MnFe₃B₄ in Pm by MACE-MPA-0 (machine-learned potential) (remark: without LO-TO splitting) => top zone-centre optical mode 693 1/cm
CuGaSeTe in I212121, +3% biaxial strain in the (001) plane, other dimensions held by PET-MAD-S 1.6 (machine-learned potential) (remark: without LO-TO splitting) => top zone-centre optical mode 204 1/cm
CdHg2Zn2Te5 in Imm2, +2.25% uniaxial strain along [100], other dimensions held by DFT (PBEsol) (remark: without LO-TO splitting) => top zone-centre optical mode 172 1/cm
Co₃PdGeSi₃ in R3 by MACE-MPA-0 (machine-learned potential) (remark: without LO-TO splitting) => top zone-centre optical mode 371 1/cm